Compound; Space group; Case; Method; Remark; Result
ordered Ta0.5Nb1.5O5; P1; neutral Nb monovacancy (site 2 of 3), supercell size: 28 atoms; v2-sregTM; -; "net spin moment of the cell 1.017 μB; largest spin moment on one atom 0.467 μB"
Bi2O2Se; I4/mmm; Nb-on-Bi substitution, 1 out of 10; mBEEF; -; "net spin moment of the cell 1.926 μB; largest spin moment on one atom 1.277 μB"
As2S5; C2/c; I-on-S substitution (site 2 of 3), 1 out of 20; LDA; doubtful; "net spin moment of the cell 0.403 μB; largest spin moment on one atom 0.057 μB"
O4SiZn2 phase II; -; Mo-on-Si substitution, 1 out of 6; AM05; -; "net spin moment of the cell 1.917 μB; largest spin moment on one atom 1.349 μB"
A-type Y2O3; P-3m1; Ag substituting for Y, 1 in 12; PBEsol; -; "net spin moment of the cell 2 μB; largest spin moment on one atom 0.587 μB"
magnesium zirconium titanium oxide MgZrTiO5; Cmc2_1; Sc-on-Ti substitution, 1 out of 6; BEEF-vdW; -; "net spin moment of the cell 0.999 μB; largest spin moment on one atom 0.360 μB"
Bi2S3O12; C2/c; Br substituting for O (site 1 of 6), 1 in 24; vdW-DF-cx; -; "net spin moment of the cell 1 μB; largest spin moment on one atom 0.416 μB"
Ga7AlP8; Pm; neutral P vacancy (site 4 of 6), 32-atom cell; r²SCAN+rVV10; -; "net spin moment of the cell 1 μB; largest spin moment on one atom 0.157 μB"
CsSiTe3; Cc; Bi substituting for Te (site 2 of 6), 1 in 24; MS0; -; "net spin moment of the cell 1.002 μB; largest spin moment on one atom 0.336 μB"
Na2LiRhH6; Fm-3m; neutral Li vacancy, 40-atom cell; HSE06; doubtful; "net spin moment of the cell 0.495 μB; largest spin moment on one atom 0.044 μB"
manganese palladium telluride MnPdTe2; R3m; Bi-on-Te substitution (next to 3 Mn and 1 Pd), 1 out of 14; HSEsol; -; "net spin moment of the cell 25.18 μB; largest spin moment on one atom 4.335 μB"
Na2YTlBr6; R3; Pb substituting for Tl, 1 in 4; PBEsol; -; "net spin moment of the cell 1 μB; largest spin moment on one atom 0.375 μB"
BrH2ISr2; P4mm; Te-on-Br substitution, 1 out of 4; PBEsol; -; "net spin moment of the cell 0.926 μB; largest spin moment on one atom 0.435 μB"
inverse spinel NiFe2O4; Imma; neutral Fe-on-Ni antisite, 28-atom cell; r2SCAN; -; "net spin moment of the cell 50 μB; largest spin moment on one atom 4.075 μB"
Ba3Cl2Er2O5; I4/mmm; neutral Ba monovacancy (12-fold site), supercell size: 24 atoms; r2SCAN; -; "net spin moment of the cell 14 μB; largest spin moment on one atom 3.018 μB"
lanthanum nickel oxide LaNiO2; P4/mmm; Ce-on-La substitution, 1 out of 8; optB86b-vdW+SOC; doubtful; net spin moment of the cell 0.013 μB
WZ AsIn; -; Ta-on-In substitution, dopant: Ta, 12.5%; r2SCAN; -; "net spin moment of the cell 1.969 μB; largest spin moment on one atom 1.079 μB"
Pu-Al compound PuAl2; Fd-3m; neutral Al-on-Pu antisite defect, supercell size: 24 atoms; PBEsol+SOC; doubtful: the moment doesn't fit the electron count, so bands are partly filled on this k-mesh; "net spin moment of the cell 5.59 μB; largest spin moment on one atom 4.611 μB; largest orbital moment on one atom, in size 2.468 μB"
cesium potassium gold phosphide Cs3KAu2P2; Pm; neutral P monovacancy (site 1 of 2), supercell size: 32 atoms; r2SCAN; doubtful: the moment doesn't fit the electron count, so bands are partly filled on this k-mesh; "net spin moment of the cell 0.750 μB; largest spin moment on one atom 0.034 μB"
potassium chromium sulfide KCr3S5; C2/m; neutral Cr monovacancy (site 4 of 4), supercell size: 36 atoms; r2SCAN; not the ground state; "net spin moment of the cell 30 μB; largest spin moment on one atom 2.881 μB"
CuHgF5; C2/m; Zn substituting for Cu, 1 in 4; r²SCAN+D3(BJ); doubtful: the moment doesn't fit the electron count, so bands are partly filled on this k-mesh; "net spin moment of the cell 1.604 μB; largest spin moment on one atom 1.109 μB"
sodium tin bromide Na2SnBr4; Cmmm; In-on-Sn substitution, 1 out of 4; r²SCAN+rVV10; -; "net spin moment of the cell 1 μB; largest spin moment on one atom 0.398 μB"
Co-Cu-Al compound CoCu6Al; P4/mmm; neutral Co monovacancy, supercell size: 32 atoms; PBEsol; doubtful; net spin moment of the cell 0.432 μB
Mg3S5Se3Zn5; Pm; P-on-Se substitution (site 3 of 3), 1 out of 6; r2SCAN; doubtful: the moment doesn't fit the electron count, so bands are partly filled on this k-mesh; "net spin moment of the cell 0.556 μB; largest spin moment on one atom 0.170 μB"